{"formula": "the aqueous cleavage of the Ge-S bond of Ge(OH)3-SGeH3 (a cluster model of sulfur-passivated germanium) by HF with H3O⁺", "case": "3 further explicit waters, etchant at 1 mol/L, its parts already together, associative path", "xc": "ωB97M-V/SMD//B3LYP-D4", "remark": "this method missed its lab check", "free energy of activation ΔG_act (25 °C, max. rise from reactants or any prior minimum) [kJ/mol]": 69.3, "log10 of the Eyring rate constant per bond (s⁻¹) at 25 °C and 1 M preassociated etchant": 0.7}